Simulation summary

(101) surface of α-cristobalite SiO2 with 4.9 Q³ silanols/nm², band of the Mo-H stretch of MoH bonded to three Cl and O (one mode per cell) at the reacting site after the step O-MoCl4* + SiH4 → O-MoHCl3* + SiH3Cl (earlier: MoCl5 binds at O-H and loses Cl as HCl), cell covering 1.6 square nanometres by rev-vdW-DF2 (remark: such values missed their lab check in r2SCAN+rVV10; the product may have lower forms) => harmonic wavenumber 1928 cm-1